Simulation summary

compound & space group & system & theory & remark & energy relative to the Cm order [meV/atom] \\
\hline
K2SrZn2Se3S & P1, no. 1 & P1 order with 44% unlike pairs & WC & doubtful: it includes the strain energy of another functional's geometry & -5.532 \\